Calculated properties

formula	symmetry	system	method	result
Ni$_2$B (dinickel boride)	Fm$\bar{3}$m, No. 225	(110) surface, 8.5 Å thick	r²SCAN	E$_{vac}$ − E$_F$ 4.98 eV
Y2FeC4	Ibam	-	BEEF-vdW	DOS within ~0.4 eV of E$_F$ 0.211 states/eV per atom